## Mg migration along the Σ5 (310)[001] symmetric tilt grain boundary in fcc Al
r2SCAN results
remark: this method missed its lab check
migration energy of the Mg–vacancy pair on Al sites along [001]: 0.86 eV
migration energy of the Mg–vacancy pair on Al sites along [1-30]: 1.04 eV
activation energy for migration of the Mg interstitial or interstitialcy along [001]: 1.03 eV
activation energy for migration of the Mg interstitial or interstitialcy along [1-30]: 1.19 eV